{"compound": "NaLaSn2O6", "space_group": "I-42m", "method": "GGA-PBEsol", "effective mass of electrons [mₑ]": 0.31}
{"compound": "LaSiGeTaO₈", "space_group": "I4̄m2, tetragonal", "method": "GGA-PBEsol", "remark": "doubtful", "effective mass of electrons [mₑ]": 2.00}
{"compound": "NaAgGeS3", "space_group": "P21", "method": "PBE+D3(BJ)", "effective mass of electrons [mₑ]": 0.29}
{"compound": "21R-silicon carbide", "space_group": "R3m, rhombohedral", "system": "(101̄0) in-plane biaxial strain of +1.6%", "measured": "unstrained SiC (phase not stated): electron mass 0.6 m_e (mean value)", "method": "GGA-PBEsol", "effective mass of electrons [mₑ]": 0.45}
{"compound": "Sn₃ZrS₆Se₂", "space_group": "Cm, monoclinic", "method": "GGA-PBEsol", "remark": "doubtful: the gap is so narrow that the bands may be inverted", "effective mass of electrons [mₑ]": 0.39}
{"compound": "TiGe₃O₈", "space_group": "C2/m, monoclinic", "system": "(010) in-plane biaxial strain of +1%", "method": "GGA-PBE", "effective mass of electrons [mₑ]": 1.22}
{"compound": "lead cadmium selenide PbCdSe₂", "space_group": "Pmn2₁, orthorhombic", "method": "GLLB-SC", "effective mass of electrons [mₑ]": 0.45}
{"compound": "α-germanium monoselenide", "method": "r²SCAN", "effective mass of electrons [mₑ]": 0.28}